Calculations on the Zr_Hf-La_Hf complex in ferroelectric orthorhombic hafnium oxide (charge 0, spin 1/2, about C1 symmetry, nucleus: La with 8 O at 2.29 to 2.97 Å, part of the defect, 2.32 Å from the atom with the most spin) with DD-PBE0 on HSE06 geometries (remark: a lower, rearranged state exists; the electron may be partly the host's own) yield a net spin on the atom (in its Voronoi cell) of 0.032 electrons.